First-principles data

HISS gives interstitial H near the interface of HfO2/SiO2 on Si0.75Ge0.25(001) strained to Si (1.3 Å into the amorphous SiO2 from interface 1, the upper (001) face of Si0.75Ge0.25 against SiO2, bonded to 1 Si at charge +1, bonded to 1 Si at charge -1, Fermi level at the VBM of Si0.75Ge0.25, against H2 molecules) (remark: one site in one model; its rebonding leaves an atom further out short of a bond; not checked against measurements) an E$_f$ (q = 0) of 1.21 eV. DFT-HSE06 predicts that Al on Ti's site next to N on O's site in anatase TiO2 (I41/amd) (charge +1, spin 1/2, about Cs symmetry, nucleus: O with 1 Al at 1.89 Å and 2 Ti at 1.90 to 1.96 Å, 2.66 Å from the atom with the most spin, mean of 2 alike) has an isotropic ¹⁷O HFCC of -10.1 MHz, a ¹⁷O anisotropic HFCC A$_{aniso}$ (A∥ = A$_{iso}$ + 2A_aniso) of -2.02 MHz, a ¹⁷O NQCC of -1.13 MHz, a η$_Q$ of 0.52, a spin-up minus spin-down electron count in the atom's Voronoi cell of 0.012 electrons and a s-orbital spin population in the atom's PAW sphere of 0.001 electrons.